| crystal | symmetry | case | method | result |
|---|---|---|---|---|
| Al2In2BP5 | Cm, monoclinic | (010)-plane biaxial strain: -1.2% | HSE06 hybrid DFT | longest B bond length in the first coordination shell 2.195 angstrom; (010) out-of-plane strain 0.823 % |
| Cr3B4 | Immm | - | r2SCAN meta-GGA | longest B bond length in the first coordination shell 1.750 angstrom |
| AlMn3B4 | Pmmm, orthorhombic | (001)-plane biaxial strain: -2% | DFT (PBEsol) | longest B bond length in the first coordination shell 1.741 angstrom; (001) out-of-plane strain 1.548 % |
| C17H22B10 | P-1, triclinic | pressurized to 1 GPa | HSE06+D3 | longest B bond length in the first coordination shell 1.184 angstrom; relative change in volume ΔV/V_0 -7.147 % |